DFT results

InLi [Pm-3m, no. 221] by r2SCAN → density of states within about 0.2 eV of the Fermi level 0.279 states/eV per atom, mean Fermi velocity 12.84 10⁵ m/s
(001) distrontium copper trioxide surface [Immm, no. 71], t_film = 19.0 Å by r2SCAN (remark: doubtful) → density of states within about 0.2 eV of the Fermi level 0.113 states/eV per atom
TaWC [P3m1] by PBE → density of states within about 0.2 eV of the Fermi level 0.322 states/eV per atom, mean Fermi velocity 6.823 10⁵ m/s
FeGa [Pm-3m], (110) surface, 10.2 Å film by LDA (remark: doubtful) → density of states within about 0.2 eV of the Fermi level 1.139 states/eV per atom, spin polarisation near the Fermi level -44.31 %, largest spin moment on one atom 1.988 μB
(110) FeRu2Sn surface [Fm-3m, no. 225], t_film = 4.3 Å by PBEsol → density of states within about 0.2 eV of the Fermi level 1.432 states/eV per atom, spin polarisation near the Fermi level 19.46 %, largest spin moment on one atom 2.529 μB
(11-20) AlB2-type scandium diboride surface, t_film = 6.3 Å by PBEsol → density of states within about 0.2 eV of the Fermi level 0.603 states/eV per atom
(100) B2FeNi surface [Pmn21, no. 31], t_film = 9.2 Å by PBE (remark: doubtful) → density of states within about 0.2 eV of the Fermi level 0.536 states/eV per atom
1T-titanium(IV) selenide [P-3m1, no. 164], two-dimensional (2D) nanosheet, 4 layers thick by optB86b-vdW → density of states within about 0.2 eV of the Fermi level 0.310 states/eV per atom
Hf3Se8Ta [C2/m, no. 12], two-dimensional (2D) nanosheet, 1-layer by LDA → density of states within about 0.2 eV of the Fermi level 0.304 states/eV per atom
1T-RhTe2 [P-3m1] by PBE → density of states within about 0.2 eV of the Fermi level 0.546 states/eV per atom, mean Fermi velocity 6.354 10⁵ m/s
Ge2LaNi2 [I4/mmm, no. 139] by r2SCAN → density of states within about 0.2 eV of the Fermi level 0.726 states/eV per atom
(100) FeNiS2Tl surface [I-4m2, no. 119], t_film = 3.7 Å by PBE (remark: not the ground state) → density of states within about 0.2 eV of the Fermi level 0.703 states/eV per atom, spin polarisation near the Fermi level -40.48 %, largest spin moment on one atom 2.025 μB